{"formula": "H2 adsorbed on the mixed aluminum/scandium-terminated (111) face of Al3Sc already carrying 16.4 aluminum adatoms per square nanometer", "case": "in-plane cell area 1.16 nm²", "xc": "rev-vdW-DF2", "H–H bond distance in the adsorbate [Å]": 0.75}